Computed values

Q: What does GFN1-xTB (tight binding) give for TiPt₈ [I4/mmm] (remark: without LO-TO splitting)?
A: The maximum zone-center phonon frequency (no LO-TO splitting) is 159 cm⁻¹.